Computed values

derived from HSE06, and from the study of doping limits (r²SCAN, against HSE06's band edges) predicts that MgGa2Te4 [I-4] has a span between the two doping limits of 0.90 eV.
r2SCAN predicts that CsPt2Ge [P63/mmc] has a density of 9.07 g/cm³, an energy above competing phases of 79 meV/atom, a cohesive energy of 4.32 eV/atom and a states at Fermi level of 0.47 per eV per atom.